Within RPBE ΔSCF on r2SCAN+rVV10 geometries, a surface Pd atom (bonded to 9 Pd, and to 2 C of the adsorbate; 0.1 Å above the adsorbate-free surface's top heavy atom) beside intact adsorbed acetylacetone (enol) on clean Pd(111) (coverage 0.95 per nm²) (remark: its lab check passed, but had no case like this) is found to have a BE(Pd 3d5/2) relative to the Fermi edge with single-line experimental calibration of 335.71 eV and a Pd 3d5/2 relative binding energy (substrate line set to zero) of 0.62 eV.